DFT results

Q: What does DFT (PBE) give for ordered In0.125Ga0.125Al0.75P0.75As0.25 (space group Cm) (remark: doubtful: it includes the strain energy of another functional's geometry)?
A: The ΔE_mix vs. R3m GaAl3P3As and R3m InAl3P3As is -0.679 meV per atom.